{"compound": "OH-terminated α-cristobalite SiO2(101) with 4.9 single Si-OH groups per nm²", "system": "band of the Si-O stretch of OH bonded to Si (one mode per cell) at the reacting site after the step La-O-H* + Hf(NMe2)4 → La-O-Hf(NMe2)3* + HNMe2 (earlier: LaCp3 binds at O-H and loses Cp as CpH, then H2O replaces the grafted group's Cp with OH, releasing CpH (twice)), cell covering 1.6 square nanometres", "method": "GGA-PBEsol", "remark": "such values missed their lab check in r2SCAN+rVV10; another conformer than in r2SCAN+rVV10; other bonds also changed, which the equation doesn't show; the product may have lower forms", "harm. freq. [cm⁻¹]": 881}
{"compound": "hydroxylated α-Al2O3(0001) surface with 15.3 bridging OH groups per nm²", "system": "band of the symmetric Hf-O stretch of O bonded to C and Hf (mixed with the motion of the slab's own bonds; one mode per cell) at the reacting site after the step O-H* + Hf(OMe)4 → O-Hf(OMe)3* + MeOH, cell covering 1.4 square nanometres", "method": "r²SCAN+rVV10", "remark": "such values missed their lab check in r2SCAN+rVV10; the product may have lower forms; less sure, as it couples to atoms that were held", "harm. freq. [cm⁻¹]": 466, "ν̃_harm with H replaced by ²H [cm⁻¹]": 451}
{"compound": "bare Mo(110)", "system": "band of the bend of CH bonded to two C and two Mo (mixed with the C-C stretch of CH bonded to two C and two Mo; C-C stretch of CH bonded to two C and Mo; the 5th highest in wavenumber of 7 such; one mode per cell) at the reacting site before the step C5H5* → C5H4* + H* (earlier: Cp is adsorbed alone), 1.1 nm² cell", "method": "GGA-PBEsol", "remark": "such values missed their lab check in r2SCAN+rVV10", "harm. freq. [cm⁻¹]": 973}
{"compound": "β-Si3N4(0001) surface terminated with 6.0 NH2 and 6.0 NH per nm²", "system": "band of the antisymmetric C-H stretch of CH3 bonded to N (the higher in wavenumber of 2 such; 2 modes per cell) at the reacting site before the step N-Hf(NH2)(NMe2)2* + NH3 → N-Hf(NH2)2(NMe2)* + HNMe2 (earlier: Hf(NMe2)4 binds at N-H and loses NMe2 as HNMe2, then NH3 replaces the grafted group's NMe2 with NH2, releasing HNMe2), cell covering 1.5 square nanometres", "method": "r²SCAN+rVV10", "remark": "such values missed their lab check in r2SCAN+rVV10", "intensity-weighted average harmonic wavenumber [cm⁻¹]": 3064, "ν_anh (Morse estimate) [cm⁻¹]": 2930, "ν̃_harm with H replaced by ²H [cm⁻¹]": 2265}